C24H32N10NiO10 (space group P-1, No. 2) | r2SCAN+rVV10 shifted to the HSE06 gap | energy at which direct absorption first reaches 1 per micrometre: 3.48 eV | calculated offset of the absorption onset above the band gap: 0.03 eV | energy at which direct absorption first reaches 10 per micrometre: 4.27 eV | direct optical absorption coefficient α at λ = 589 nm: 0.00 per μm | maximum theoretical PV efficiency for a 0.5-micrometer-thick absorber (direct absorption only): 1.1 %
BaGaAlO4 (space group C2, No. 5) | r2SCAN shifted to the HSE06 gap | energy at which direct absorption first reaches 1 per micrometre: 5.50 eV | calculated offset of the absorption onset above the band gap: 0.14 eV | energy at which direct absorption first reaches 10 per micrometre: 6.20 eV | direct optical absorption coefficient α at λ = 589 nm: 0.00 per μm | maximum theoretical PV efficiency for a 0.5-micrometer-thick absorber (direct absorption only): 0.0 %
C9H14N2O6 (space group P21, No. 4) | r2SCAN+rVV10 shifted to the HSE06 gap | energy at which direct absorption first reaches 1 per micrometre: 5.75 eV | calculated offset of the absorption onset above the band gap: 0.00 eV | energy at which direct absorption first reaches 10 per micrometre: 5.97 eV | direct optical absorption coefficient α at λ = 589 nm: 0.00 per μm | maximum theoretical PV efficiency for a 0.5-micrometer-thick absorber (direct absorption only): 0.0 %
Pu(BF4)3 (space group P63/m, No. 176) | r2SCAN shifted to the HSE06 gap | energy at which direct absorption first reaches 1 per micrometre: 7.45 eV | calculated offset of the absorption onset above the band gap: 3.74 eV | energy at which direct absorption first reaches 10 per micrometre: 8.42 eV | direct optical absorption coefficient α at λ = 589 nm: 0.00 per μm | maximum theoretical PV efficiency for a 0.5-micrometer-thick absorber (direct absorption only): 0.1 %
Rb2NaUCl6 (space group P21/c, No. 14) | r2SCAN+U shifted to the HSE06 gap | energy at which direct absorption first reaches 1 per micrometre: 3.20 eV | calculated offset of the absorption onset above the band gap: 0.04 eV | energy at which direct absorption first reaches 10 per micrometre: 3.35 eV | direct optical absorption coefficient α at λ = 589 nm: 0.00 per μm | maximum theoretical PV efficiency for a 0.5-micrometer-thick absorber (direct absorption only): 2.2 %
C7H11NO4 (space group P21, No. 4) | r2SCAN+rVV10 shifted to the HSE06 gap | energy at which direct absorption first reaches 1 per micrometre: 6.31 eV | calculated offset of the absorption onset above the band gap: 0.00 eV | energy at which direct absorption first reaches 10 per micrometre: 6.43 eV | direct optical absorption coefficient α at λ = 589 nm: 0.00 per μm | maximum theoretical PV efficiency for a 0.5-micrometer-thick absorber (direct absorption only): 0.0 %
ordered Rb0.5Na0.5F (space group P4/nmm, No. 129) | r2SCAN shifted to the HSE06 gap | energy at which direct absorption first reaches 1 per micrometre: 7.82 eV | calculated offset of the absorption onset above the band gap: 0.07 eV | energy at which direct absorption first reaches 10 per micrometre: 8.58 eV | direct optical absorption coefficient α at λ = 589 nm: 0.00 per μm | maximum theoretical PV efficiency for a 0.5-micrometer-thick absorber (direct absorption only): 0.0 %
Pb2HgO2(SO4) (space group C2) | r2SCAN shifted to the HSE06 gap | energy at which direct absorption first reaches 1 per micrometre: 4.04 eV | calculated offset of the absorption onset above the band gap: 0.16 eV | energy at which direct absorption first reaches 10 per micrometre: 4.18 eV | direct optical absorption coefficient α at λ = 589 nm: 0.00 per μm | maximum theoretical PV efficiency for a 0.5-micrometer-thick absorber (direct absorption only): 0.0 %
Li2U3O7(PO4)2 (space group I41/amd, No. 141) | r2SCAN shifted to the HSE06 gap | energy at which direct absorption first reaches 1 per micrometre: 4.67 eV | calculated offset of the absorption onset above the band gap: 0.20 eV | energy at which direct absorption first reaches 10 per micrometre: 4.78 eV | direct optical absorption coefficient α at λ = 589 nm: 0.00 per μm | maximum theoretical PV efficiency for a 0.5-micrometer-thick absorber (direct absorption only): 0.0 %
CsPO3 (space group P21/c, No. 14) | r2SCAN shifted to the HSE06 gap | energy at which direct absorption first reaches 1 per micrometre: 7.74 eV | calculated offset of the absorption onset above the band gap: 0.62 eV | energy at which direct absorption first reaches 10 per micrometre: 8.81 eV | direct optical absorption coefficient α at λ = 589 nm: 0.00 per μm | maximum theoretical PV efficiency for a 0.5-micrometer-thick absorber (direct absorption only): 0.0 %
BaMn2(PO4)2 (space group C2, No. 5) | r2SCAN+U shifted to the HSE06 gap | energy at which direct absorption first reaches 1 per micrometre: 5.94 eV | calculated offset of the absorption onset above the band gap: 1.35 eV | energy at which direct absorption first reaches 10 per micrometre: 7.41 eV | direct optical absorption coefficient α at λ = 589 nm: 0.00 per μm | maximum theoretical PV efficiency for a 0.5-micrometer-thick absorber (direct absorption only): 0.0 %
Tl(SO4)(OH) (space group P1, No. 1) | r2SCAN shifted to the HSE06 gap | energy at which direct absorption first reaches 1 per micrometre: 3.62 eV | calculated offset of the absorption onset above the band gap: 0.48 eV | energy at which direct absorption first reaches 10 per micrometre: 4.39 eV | direct optical absorption coefficient α at λ = 589 nm: 0.00 per μm | maximum theoretical PV efficiency for a 0.5-micrometer-thick absorber (direct absorption only): 0.9 %
C3H5BrN2O (space group P21/c, No. 14) | r2SCAN+rVV10 shifted to the HSE06 gap | energy at which direct absorption first reaches 1 per micrometre: 5.35 eV | calculated offset of the absorption onset above the band gap: 0.22 eV | energy at which direct absorption first reaches 10 per micrometre: 5.65 eV | direct optical absorption coefficient α at λ = 589 nm: 0.00 per μm | maximum theoretical PV efficiency for a 0.5-micrometer-thick absorber (direct absorption only): 0.0 %
Cs3SrCa2F9 (space group P-3m1) | r2SCAN shifted to the HSE06 gap | energy at which direct absorption first reaches 1 per micrometre: 8.98 eV | calculated offset of the absorption onset above the band gap: 0.04 eV | energy at which direct absorption first reaches 10 per micrometre: 9.84 eV | direct optical absorption coefficient α at λ = 589 nm: 0.00 per μm | maximum theoretical PV efficiency for a 0.5-micrometer-thick absorber (direct absorption only): 0.0 %
Li2Ba2Pb7(P4O13)2(P2O7)2 (space group P-1) | r2SCAN shifted to the HSE06 gap | energy at which direct absorption first reaches 1 per micrometre: 5.56 eV | calculated offset of the absorption onset above the band gap: 0.11 eV | energy at which direct absorption first reaches 10 per micrometre: 6.19 eV | direct optical absorption coefficient α at λ = 589 nm: 0.00 per μm | maximum theoretical PV efficiency for a 0.5-micrometer-thick absorber (direct absorption only): 0.0 %
Rb2Li5B7O14 (space group Ama2, No. 40) | r2SCAN shifted to the HSE06 gap | energy at which direct absorption first reaches 1 per micrometre: 6.63 eV | calculated offset of the absorption onset above the band gap: 0.49 eV | energy at which direct absorption first reaches 10 per micrometre: 8.17 eV | direct optical absorption coefficient α at λ = 589 nm: 0.00 per μm | maximum theoretical PV efficiency for a 0.5-micrometer-thick absorber (direct absorption only): 0.0 %